Simulation summary

compound & symmetry & method & remark & effective mass of electrons [m0] \\
\hline
triclinic InPOTeSe$_2$ & P1, No. 1 & GGA-PBEsol & doubtful & 0.25 \\
rhombohedral Pb$_4$MgS$_5$ & R3m, No. 160 & GGA-PBEsol & - & 0.90 \\
cubic monocalcium aluminate & Fd$\bar{3}$m, No. 227 & r²SCAN & - & 0.38 \\
rhombohedral MgBaSe$_2$ & R3m, No. 160 & MS2 & - & 0.70 \\